When the (100) face of GaAs [#136] (10.4 Å thick) is calculated with HSEsol, the calculated energy band gap is 1.59 eV. In the lab, bulk GaAs (sphalerite, F-43m) shows a band gap of 1.43 eV (at Γ).
When a neutral H interstitial in Ba8ZnGa2 [P-1] (33-atom cell) is calculated with GGA-PBEsol, the average DOS within approximately ±0.4 eV of the Fermi level is 0.972 states/eV per atom.